Crystal & System & Theory & Remark & Solute-to-nearest-Rh distance for the Mn solute [angstrom] & net Bader charge of the Mn solute [e] & Magnetic moment of the Mn solute (Hirshfeld) [μ_B] & V$_{Voronoi}$ of the Mn solute [Å3] \\
\hline
Mn at the coincidence boundary between Rh (111) and TiN (001) & most energetically favourable site, 1 impurity atom per 1.00 nm², cell matching 16:11, misorientation 4.3°, strain on TiN 2.4%/-0.8% & DFT-r2SCAN & an idealized interface, with no sites tried inside the TiN & 2.61 & 0.91 & 3.73 & 14.1 \\